Calculated properties

- Hf9C8O2 [R-3m], (0001) surface: r2SCAN+rVV10 E_surf 0.48 J m-2